First-principles data

## Cr_1 on Ni(100)
RPBE results
remark: the same calculation in r2SCAN+rVV10 missed its lab check on metal adatoms
adsorption energy referenced to the isolated gas-phase atom (negative if bound): -2.596 eV

## reaction Ni(EtCp)2* → Ni(EtCp)* + (EtCp)* on Al/Ni-terminated NiAl(110) precovered with 1.8 CH3CH(CH2)CH3 per nm², slab cell with a surface area of 1.64 nm²
optB88-vdW//rev-vdW-DF2 results
remark: the same calculation in rev-vdW-DF2 missed its lab check on clean surfaces' barriers; DFT didn't follow the whole path; it binds differently on the clean surface; the clean surface's value is doubtful
ΔE$_{TS}$ relative to the clean surface (gas-phase reference for both): -0.25 eV

## single chromium adatom at a close-packed step of Rh(100)
PBEsol results
remark: the same calculation in r2SCAN+rVV10 missed its lab check on metal adatoms; functionals disagree on its spin
E$_{ad}$ at the lower side of the step edge (isolated-atom reference, negative = stable): -4.693 eV

## CH3O adsorbed on Ru(0001) precovered with 9.8 O per nm², 1.02 nm² cell
r2SCAN+rVV10//rev-vdW-DF2 results
remark: the same calculation in rev-vdW-DF2 missed its lab check on clean surfaces
energy of formation from CH$_4$(g), H$_2$O(g) and H$_2$(g): 0.64 eV
change in adsorption energy relative to the clean surface (positive = weaker binding): 0.31 eV

## an extra Ni atom in amorphous InGaZnO4, charge +3, Fermi level at mid-gap, mean over cells' lowest sites
PBEsol on r2SCAN geometries results
remark: not checked against measurements; a learned potential made the glass
solution energy referenced to bulk Ni: -0.91 eV
solution energy relative to an isolated Ni atom: -6.37 eV

## wurtzite BeO (P63mc), Cd migration by the vacancy mechanism, path: the lowest for long-range travel within one plane, on Be's site, paired with a vacancy of Be, charge -2
HSE06 results
remark: a rival form or path lies close; not checked against measurements
migration volume ΔV$_m$ = ∂E$_m$/∂P: 1.0 Å^3
strain derivative of the migration barrier for biaxial strain in the (001) plane (tensile positive): 45 meV/%
(∂E$_m$/∂ε)_min over orientations, uniaxial stress along [100], tension positive: -18 meV/%
maximum strain derivative of the migration barrier over orientations, uniaxial stress along [100] (tensile strain positive): 87 meV/%

## alpha-cristobalite SiO$_2$ (101) surface carrying 4.9 × 10¹⁴ single silanols/cm², band of the O-H stretch of weakly hydrogen-bonded OH bonded to Si (the lower in wavenumber of 2 such; one mode per cell) at the reacting site before the step Hf-O-H* + AlMe3 → Hf-O-AlMe2* + CH4 (earlier: HfCl4 binds at O-H and loses Cl as HCl, then H2O replaces the grafted group's Cl with OH, releasing HCl (three times)), 1.6 nm² per periodic cell
rev-vdW-DF2 results
remark: not checked against measurements
absolute IR intensity A per cell (E-field perpendicular to the surface): 15 km/mol

## gas-phase dissociative ionization e⁻ + ZrCp(NMe2)3 → ZrCp(NMe2)2 + NMe2⁺ (rearranged) + 2 e⁻
r2SCAN-D4//ωB97X-D3(BJ) results
remark: not checked against measurements
thermochemical onset at 0 K: 9.32 eV

## substitutional Al on the Si site near the interface of SiO$_2$ on the polar faces of Al$_{0.25}$Ga$_{0.75}$N, 3.8 Å deep in a-SiO$_2$ on N-face Al$_{0.25}$Ga$_{0.75}$N (000$\bar{1}$), interface 2, 4 O neighbours
HISS results
remark: one site in one model; shallow levels aren't counted
stable charge state q at E$_F$ = E$_V$ (Al$_{0.25}$Ga$_{0.75}$N): 0.00 e
stable charge state for the Fermi level at the Al$_{0.25}$Ga$_{0.75}$N conduction band minimum: -1 e

## HCHO on Al-terminated D0₂₃-ZrAl$_3$(110)
RPBE//rev-vdW-DF2 results
remark: the same calculation in rev-vdW-DF2 missed its lab check on binding energies
harmonic Gibbs free energy of adsorption at 10 Pa and 200 °C: -0.10 eV
harmonic Gibbs free energy of adsorption at 10 Pa and 300 °C: 0.15 eV
harmonic Gibbs free energy of adsorption at 10 Pa and 400 °C: 0.40 eV

## zinc blende SiGe, Si-site Fe (Fe$_\text{Si}$), chemically ordered alloy, most stable configuration at every charge state
HSE06 results
remark: the spin is unsure; not checked against measurements
lowest principal value of the force dipole tensor at defect charge q = 0 (positive when it dilates the crystal): -3.4 eV
intermediate eigenvalue of the elastic dipole tensor in charge state 0 (positive for lattice expansion): 4.4 eV
highest principal component of the elastic dipole tensor, P$_{max}$ (charge state 0, positive for expansion of the host): 4.4 eV

## H$_2$PO$_4$⁻-induced splitting of In(OH)$_2$(H$_2$O)-OIn(OH)$_2$(H$_2$O) (In$_2$O$_3$ model cluster) at its In–O bond under aqueous conditions, 3 additional explicit water molecules, 1 M etchant, pathway in which the metal first binds the incoming group
LC-ωPBE-D3(BJ)/SMD//B3LYP-D4 results
remark: this method missed its lab check; the change with temperature is unreliable; the metal has fewer neighbors than in many solids, so may react far more easily than its film; the metal may hold too few waters; ωB97M-V's barriers on metals are below measured ones; forms with a further bridge, which can be much lower, were left out
log₁₀(k$_{TST}$/s⁻¹) per bond (80 °C, [etchant] = 1 M): 6.3